DFT results

Compound & Symmetry & Functional & Remark & Result & lab value \\
\hline
arsenic(V) oxide & C2/c, no. 15 & diffusion Monte Carlo on cohesion (with LDA's fixed nodes) & - & DMC cohesive energy 4.09 eV per atom & As2O5 (P212121): cohesive energy 4.32 eV per atom \\
O$_{10}$Pr$_6$ & P1, no. 1 & HSE06 & 4f levels left out & calculated bandgap energy 5.1 eV & - \\